[r²SCAN+rVV10] bare θ-TaN(0001), ending in Ta, surface Ta atom (bonded to 3 N, and to N and Si of the adsorbate; 0.1 Å above the adsorbate-free surface's top heavy atom) beside reacted SiMe2(NMe2)2 (split into C4H12NSi (on Ta) and C2H6N (on Ta)), coverage 1.12 × 10¹⁴ cm⁻² (remark: the surface is metastable, as it has a lower form; other products may be lower): shortest bond length Ta-N = 2.26 Å, longest bond length Ta-N = 2.30 Å, bond length Ta-N (to the adsorbate) = 2.29 Å, bond length Ta-Si (to the adsorbate) = 2.74 Å